DFT results

When a neutral Pd antisite on the Al site in intermetallic FePd₆Al in P4/mmm (32 atoms per supercell, pure elements as reference) is calculated with SCAN+rVV10 (remark: doubtful: it includes the strain energy of another functional's geometry), the formation energy is 2.42 eV.
When an AsBa₂BiHg(100) slab in Cmc2₁ (film 4.8 angstroms in thickness) is calculated with DFT (PBEsol), the conduction band minimum below the vacuum level is 1.93 eV.
We ran optPBE-vdW on Zr substituting for Sr (site 1 of 2) in Sr2CuGa in R3m (1 in 14) and found that its electronic density of states near the Fermi level (within about 0.4 eV) is 0.834 states/eV per atom.
When Sr incorporated on the Ca sublattice in intermetallic CaNi₃Al₂ in P6/mmm (site fraction 1/6) is calculated with HSE06 hybrid DFT, the substitution energy E_sub is 0.46 eV.
We ran PET-OMat-S (machine-learned potential) on Zr6NbBi in Amm2 and found that its K0 is 90 GPa.
When Si incorporated on the B sublattice in B₂CrGaO₆ in R3̄ (site fraction 1/8) is calculated with PBEsol+DMFT, the largest screened d-shell local moment in the paramagnetic phase is 3.861 μB and the max. instantaneous d moment is 3.919 μB.
We ran HISS+SOC on the (100) facet of barium magnesium sulfide BaMgS₂ in Pnma (film 14.3 angstroms in thickness) (remark: doubtful: it includes the strain energy of another functional's geometry) and found that its E_surf is 0.68 J m-2.
We ran rev-vdW-DF2 on the (100) facet of magnesium iridium silicide Mg₂Ir₂Si in P4/mbm (film 12.2 angstroms in thickness) and found that its electronic density of states near the Fermi level (within about 0.2 eV) is 0.422 states/eV per atom.